Computed values

InGaZnO4 in the amorphous phase, H atom (neighbours Zn at 1.72 Å (which has 4 O), In at 1.79 Å (5 O); nearest O at 2.35 and 2.48 Å) at interstitial H (charge -1; as H on metal; nearest metals Zn at 1.7 Å, In at 1.8 Å, Zn at 2.8 Å, In at 2.8 Å and Ga at 2.9 Å) by HSE06 on r2SCAN geometries (remark: such values missed their lab check, which had only other elements; a learned potential made the glass; usually not the lowest form at this charge) -> NQCC C_Q for ²H 0.083 MHz, EFG asymmetry parameter η 0.03
a-In–Ga–Zn–O with cation ratio In:Ga:Zn = 10:1:1, H atom (of a hydroxyl; nearest O at 0.968 and 2.53 Å; its O has In at 2.12 Å (which has 6 O), In at 2.20 Å (5 O)) at an O vacancy holding two H (charge +2; as one H on metal and a hydroxyl; the missing O was bonded to 3 In; nearest metals In at 1.8 Å, In at 2.3 Å, In at 2.3 Å, In at 3.2 Å and In at 3.6 Å) by LAK on r2SCAN geometries (remark: such values missed their lab check, which had only other elements; a learned potential made the glass) -> NQCC C_Q for ²H 0.295 MHz, EFG asymmetry parameter η 0.05
amorphous In-Ga-Zn oxide (In:Ga:Zn = 5:1:3), H atom (of a hydroxyl; nearest O at 0.966 and 2.49 Å; its O has Ga at 1.90 Å (which has 4 O), Zn at 1.99 Å (4 O)) at interstitial H (charge +1; as a hydroxyl; nearest metals Ga at 2.4 Å, Zn at 2.5 Å, Zn at 2.6 Å, Zn at 3.1 Å and Ga at 3.2 Å) by r2SCAN meta-GGA (remark: such values missed their lab check, which had only other elements; a learned potential made the glass; includes a lasting rearrangement of the glass) -> NQCC C_Q for ²H 0.298 MHz, EFG asymmetry parameter η 0.06
amorphous In-Ga-Zn oxide (In:Ga:Zn = 1:1:2), H atom (neighbours Zn at 1.82 Å (which has 5 O), In at 1.93 Å (4 O); nearest O at 2.48 and 2.50 Å) at interstitial H (charge -1; as H on metal; nearest metals Zn at 1.8 Å, In at 1.9 Å, Zn at 2.9 Å, Ga at 3.0 Å and Zn at 3.2 Å) by LAK on r2SCAN geometries (remark: such values missed their lab check, which had only other elements; a learned potential made the glass; usually not the lowest form at this charge) -> NQCC C_Q for ²H 0.033 MHz, EFG asymmetry parameter η 0.68